compound; case; theory; remark; ¹⁷O quadrupole coupling C_Q (eQV_zz/h) [MHz]; electric field gradient asymmetry parameter
reduced-density amorphous InGaZnO₄ (ρ = 5.24 g cm⁻³); "O atom (neighbours Ga at 1.75 Å (which has 3 O), Ga at 1.90 Å (4 O), Zn at 1.96 Å (4 O); 2.95 Å from the defect) at an O vacancy (charge +2; the missing O was bonded to 2 In and 1 Ga; nearest metals In at 2.4 Å, Ga at 2.5 Å, In at 2.6 Å, Ga at 3.2 Å and In at 3.4 Å)"; r2SCAN meta-GGA; "such values missed their lab check; a learned potential made the glass"; -5.22; 0.74